[HSE] BaSrCu₂O₃ [#2]: mixing energy relative to Ba₂Cu₂O₃ and Sr₂Cu₂O₃ in the C2/m structure = 9.991 meV per atom